Ti2PtNiGe2 (R3m), (11-20) surface, 8.1 Å film by MACE-MPA-0 (machine-learned potential) -> surface energy 1.66 J m⁻²
ZrMoP2 (P-6m2) by PBEsol -> V/N 15.9 A^3/atom
Lu2IrAgBi2 (R3m), neutral Lu-on-Ag antisite, 24-atom cell, from the pure elements by PET-OMat-S (machine-learned potential) -> formation enthalpy 2.21 eV
In2AsSb (P3m1), neutral Sb interstitial, 36-atom cell by PBEsol (remark: doubtful) -> net spin magnetic moment per cell 0.232 μB, largest atomic spin magnetic moment 0.032 μB